First-principles data

Within PBEsol on HSE06 geometries, a vacancy of Ga next to a vacancy of P in zinc-blende GaP (F-43m) (charge -1, spin 1/2, about Cs symmetry, nucleus: Ga with 4 P at 2.36 to 2.38 Å, 3.73 Å from the atom with the most spin, mean of 2 alike) (remark: this charge is never the stable one; the isotropic part lacks core polarization) is found to have an isotropic ⁶⁹Ga hyperfine coupling a of 41.5 MHz and an axial ⁶⁹Ga hyperfine coupling b (A∥ = a + 2b) of 1.97 MHz.

A H interstitial (H_i) in wurtzite gallium mononitride (P6_3mc, #186) (charge 0, spin 1/2, about C3v symmetry, nucleus: Ga with 4 N at 1.95 Å, 3.97 Å from the atom with the most spin, mean of 3 alike) was studied in DD-PBE0 on HSE06 geometries (remark: this charge is never the stable one; rough, as it's sensitive to the k-mesh; the isotropic part lacks core polarization), where its isotropic ⁶⁹Ga hyperfine coupling a equals 7.48 MHz and its axial ⁶⁹Ga hyperfine coupling b (A∥ = a + 2b) equals 1.08 MHz.

Na on Ga's site in beta-Ga2O3 (C2/m) (charge -1, spin 1/2, on the Ga site with 6 O at a mean 2.00 Å, about C1 symmetry, nucleus: Ga with 6 O at 1.94 to 2.07 Å, 4.45 Å from the atom with the most spin) was studied in PBEsol on HSE06 geometries (remark: the isotropic part lacks core polarization), where its isotropic ⁶⁹Ga hyperfine coupling a equals -7.69 MHz and its axial ⁶⁹Ga hyperfine coupling b (A∥ = a + 2b) equals 0.93 MHz.

Within r2SCAN on HSE06 geometries, the vacancy–H complex (V_Ga–H_i) in zinc-blende gallium monoarsenide (F-43m, #216) (charge -1, spin 1/2, about Cs symmetry, nucleus: Ga with 4 As at 2.46 to 2.49 Å, 2.47 Å from the atom with the most spin, mean of 2 alike) (remark: probably depends on the cell's size; the isotropic part lacks core polarization; in a test radical the isotropic part was over 25% off the all-electron value) is found to have an isotropic ⁶⁹Ga hyperfine coupling a of 13.4 MHz and an axial ⁶⁹Ga hyperfine coupling b (A∥ = a + 2b) of 9.01 MHz.

Within PBEsol on HSE06 geometries, the Si–vacancy complex (SiGa–VIn) in indium gallium zinc oxide (P2/m, #10) (Ga and Zn ordered in rows, charge -1, spin 1/2, on the In site with 6 O at a mean 2.19 Å, about C1 symmetry, nucleus: Ga with 5 O at 1.87 to 2.15 Å, 4.79 Å from the atom with the most spin) (remark: the isotropic part lacks core polarization) is found to have an isotropic ⁶⁹Ga hyperfine coupling a of -9.08 MHz and an axial ⁶⁹Ga hyperfine coupling b (A∥ = a + 2b) of 0.36 MHz.